Calculated properties

[BEEF-vdW] SnAu2Sr2 (C2/m): volume = 29 Å³ per atom
[SevenNet-0 (machine-learned potential)] Co4NiPtGa6 (I4/mmm) (remark: doubtful: it relaxed to a cell whose proportions differ from the given one's by over 8%): volume = 13 Å³ per atom
[DFT (LDA)] BaCuP (P63/mmc): formation energy = -0.8 eV per atom
[DFT (r2SCAN)] Ta4Rh4Ga2BiSb (I-4): formation energy = -0.5 eV per atom